With HSE06-D3(BJ)//r2SCAN+rVV10, we obtain for the ligand transfer Cl* + Hdmae → dmae* + HCl (dmae = 2-dimethylaminoethoxide), which hands dmae to a top Cu atom (originally bonded to 3 Cl) on CuCl(110) facet (cell area 1.60 nm²) (remark: not checked against measurements; the product has a lower form; the whole slab distorted, so it may not be the real surface) a reaction energy (from the separated reactants to the separated products) of 1.44 eV and a desorption energy of the gaseous product of 0.36 eV.

With optB88-vdW//rev-vdW-DF2, we obtain for the bond-breaking step CH3CCHCCH2* → CH2CCH* + CH3C* on the Al/Cu-terminated (101) slab of θ-CuAl2 (remark: not checked against measurements) a reaction energy (each species adsorbed separately) of 0.72 eV.

Calculations on the H-transfer step from adsorbed CHOH to the Rh(100) surface, CHOH* → HCO* + H* with rev-vdW-DF2 (remark: not checked against measurements) yield a reaction energy (each species adsorbed separately) of -0.69 eV.

Calculations on the ligand transfer F* + AlCl(CH3)2 → Cl* + AlF(CH3)2, which hands Cl to a top Zr atom (originally bonded to 5 F and 3 O; already with 1 Cl in place of as many F) on fluorinated m-ZrO2(-111) with 18.0 F/nm² (cell area 1.33 nm²) with RPBE//r2SCAN+rVV10 (remark: not checked against measurements; the ligand ends on another atom; the starting surface has a lower form; the surface is metastable, as it has a lower form) yield a reaction energy (from the most strongly bound state found to the separated products) of 0.52 eV.

With optB88-vdW//rev-vdW-DF2, we obtain for adsorbed HCOOH → adsorbed CHOH + adsorbed O on Ru(0001) bearing 1.9 adsorbed chd per nm² (1.59 nm² cell, chd: 1,3-cyclohexadiene) (remark: not checked against measurements; an adsorbed state may be short-lived) a reaction energy (each species adsorbed separately) of -0.57 eV.

Calculations on the etch step (*Ge)(*GeH)2GeBr + Br2(g) → (*Ge)(*GeH)GeBr2 + *GeHBr (Br2 breaking the Ge-Ge chain bond) on Ge(110) whose top-layer Ge atoms each carry one H (cell area 1.36 nm²) with RPBE//r2SCAN+rVV10 (remark: not checked against measurements; a ligand bridges two atoms, which the equation doesn't show; other bonds change too) yield a reaction energy (from the separated reactants to the product) of 0.44 eV.

With rev-vdW-DF2, we obtain for the loss of one H atom from adsorbed CH3N(CH3)CH2CH to the Co/Si-terminated CoSi2(110) surface, leaving CH3N(CH3)CHCH* and H* (remark: not checked against measurements) a reaction energy (each species adsorbed separately) of 0.20 eV.

With HSE06-D3(BJ)//r2SCAN+rVV10, we obtain for the etch step (*N)2SiF2 + HF(g) → (*N)SiF3 + *NH (HF breaking the Si-N back bond, with a neighbouring group of the surface as the proton's relay; once the site has reacted with 1 HF) on a-Si3N4 (NH2 areal density = 4.3 nm⁻², NH areal density = 4.3 nm⁻²) (Si site with initial bond lengths Si-F 1.59, 1.61 Å and Si-N 1.73, 1.75 Å, breaking the 1.73 Å bond, 1.16 nm² cell) (remark: not checked against measurements; its edge-sharing tetrahedra may be unusually reactive; one patch of a glass that a learned potential made; one site of one small amorphous model; the surface is metastable, as it has a lower form) a reaction energy (from the separated reactants to the product) of -0.10 eV.